Computed values

Calculations on hexagonal silica (SiO₂) in P6₃22 with DFT (r2SCAN) yield a band center of the strongest IR absorption of 1097 cm-1, an intensity of the strongest IR band of 1209 km/mol, an infrared intensity sum of 2548 km/mol and a highest polar longitudinal optical phonon frequency of 1290 cm-1.

Calculations on orthorhombic CuPtRhS₄ in Imma (at 300 K) with DFT (r2SCAN) yield a 50% quantile of the κ_L-weighted phonon frequency distribution for a 100 nm grain size of 75 cm-1 and a 90% quantile of the κ_L-weighted phonon frequency distribution for a 100 nm grain size of 156 cm-1.